Computed values

When a surface Cu atom (bonded to 9 Cu, and to B of the adsorbate; level with the adsorbate-free surface's top heavy atom; one of 2 alike) beside the adsorbed product of the step B2H6 → H* + B2H5* (B2H6 dissociates at its B-H bond) on clean (111) surface of copper (coverage 1.14 per nm²) is calculated with r2SCAN on r2SCAN+rVV10 geometries (remark: the product may have lower forms), the ground-state Bader charge of Cu is 0.02 e and the atoms-in-molecules (AIM) charge on Cu with the core vacancy present and its charge counted is 0.52 e.